First-principles data

DFT-PBEsol gives HfS (P63/mmc) a density of states N(E) averaged over approximately EF ± 0.2 eV of 0.294 states/eV per atom, a Fermi-surface average of vF of 5.058 10⁵ m/s, a direction-averaged ωp of 3.879 eV, a Drude ħω_p (ab-plane component) of 3.854 eV, a free-carrier plasma energy in the c direction of 3.928 eV and a ρ0λ averaged over transport directions of 20.13 10⁻¹⁶ Ω m².
DFT-PBEsol predicts that RuIr2Ba (R3m, No. 160) (lattice parameters set to BaIr2Ni values) has a density of states N(E) averaged over approximately EF ± 0.2 eV of 1.203 states/eV per atom and a Fermi-surface average of vF of 2.559 10⁵ m/s.
N12 predicts that Cu3Pt (C2/m, No. 12) (lattice parameters set to PtAu3 values) has a density of states N(E) averaged over approximately EF ± 0.2 eV of 0.411 states/eV per atom and a Fermi-surface average of vF of 6.528 10⁵ m/s.
DFT (LDA) gives Cu2TiY (P4/mmm, No. 123) (lattice parameters set to YTiRu2 values) a density of states N(E) averaged over approximately EF ± 0.2 eV of 1.384 states/eV per atom, a Fermi-surface average of vF of 2.118 10⁵ m/s and a maximum local spin moment of 0.000 Bohr magnetons.
r²SCAN+SOC predicts that YPt2Ag3 (Imm2) has a density of states N(E) averaged over approximately EF ± 0.2 eV of 0.275 states/eV per atom.
optPBE-vdW gives Al2MoW (Pmmm, No. 47) a density of states N(E) averaged over approximately EF ± 0.2 eV of 0.661 states/eV per atom.
r²SCAN+D4 predicts that CuAu3 (I4/mmm, No. 139) ((100) biaxial strain, ε∥ = +2.4%, ε⊥ = 0) has a density of states N(E) averaged over approximately EF ± 0.2 eV of 0.275 states/eV per atom, a Fermi-surface average of vF of 11.75 10⁵ m/s, a strain energy Es of 17.36 meV per atom and an average in-plane stress (tensile positive) of 6.760 GPa.
DFT-PBEsol predicts that Zn2Pb3SeTe4 (R3m, No. 160) has a density of states N(E) averaged over approximately EF ± 0.2 eV of 0.106 states/eV per atom.
DFT-PBEsol predicts that In2NAs (P-4m2, No. 115) has a density of states N(E) averaged over approximately EF ± 0.2 eV of 0.207 states/eV per atom and a Fermi-surface average of vF of 2.939 10⁵ m/s.
OFR2 gives ZnCo2ZrHf (Imm2, No. 44) (ε_[010] = +1.5%, uniaxial) a density of states N(E) averaged over approximately EF ± 0.2 eV of 0.893 states/eV per atom, a strain energy Es of 1.977 meV per atom and a uniaxial tensile stress (negative in compression) of 2.867 GPa.
HISS gives ScIrGa2 (Cmcm) (at 3 GPa) a density of states N(E) averaged over approximately EF ± 0.2 eV of 0.429 states/eV per atom.
DFT-PBEsol predicts that Au2Ti (I4/mmm, No. 139) ((100) biaxial strain, ε∥ = +2.4%, ε⊥ = 0) has a density of states N(E) averaged over approximately EF ± 0.2 eV of 0.621 states/eV per atom, a Fermi-surface average of vF of 2.206 10⁵ m/s, a spin polarization ratio near the Fermi energy of 35.71 %, a maximum local spin moment of 0.301 Bohr magnetons, a strain energy Es of 20.51 meV per atom and an average in-plane stress (tensile positive) of 7.812 GPa.
DFT-HSE06 predicts that Mo2WTa3 (P4/mmm, No. 123) has a density of states N(E) averaged over approximately EF ± 0.2 eV of 0.608 states/eV per atom.
r²SCAN+rVV10 predicts that PtTe5 (Cmmm, No. 65) (pressurized to 4.5 GPa) has a density of states N(E) averaged over approximately EF ± 0.2 eV of 0.340 states/eV per atom.
DFT-r2SCAN gives Rh2RuTi3 (P4/mmm, No. 123) a density of states N(E) averaged over approximately EF ± 0.2 eV of 0.935 states/eV per atom.
DFT (LDA) predicts that IrIn6 (P4/mmm) (+1.5% biaxial strain in the (110) plane) (remark: doubtful) has a density of states N(E) averaged over approximately EF ± 0.2 eV of 0.485 states/eV per atom.